First-principles data

According to r2SCAN+D3(BJ), trigonal Zr3SeTe5 [P3m1, #156] ((0001) in-plane biaxial strain of +0.8%) has a lowest optical phonon at the zone centre (negative if imaginary) of 19.92 cm⁻¹.
According to HSE06, rhombohedral RaSrF2 [R-3m, #166] has a lowest optical phonon at the zone centre (negative if imaginary) of 67.71 cm⁻¹.
At the SevenNet-0 (machine-learned potential) level, trigonal TiMoNi2Zn2 [P-3m1, #164] shows a lowest optical phonon at the zone centre (negative if imaginary) of 76.76 cm⁻¹.
According to MACE-MPA-0 (machine-learned potential), cubic ScZr3O [Pm-3m, #221] has a lowest optical phonon at the zone centre (negative if imaginary) of 82.35 cm⁻¹.
According to PBEsol, RbBr2 [C2/m] has a lowest optical phonon at the zone centre (negative if imaginary) of 16.04 cm⁻¹.
According to PET-OMat-S (machine-learned potential), WNb2AlC2 [P3m1] has a lowest optical phonon at the zone centre (negative if imaginary) of 51.21 cm⁻¹.
At the HSE06 level, δ-WN (sheared by +2.25% between the [0001] and [1-100] axes) shows a lowest optical phonon at the zone centre (negative if imaginary) of 459.2 cm⁻¹.
At the r²SCAN level, CdBiSbTe [R3m] shows a lowest optical phonon at the zone centre (negative if imaginary) of 17.39 cm⁻¹.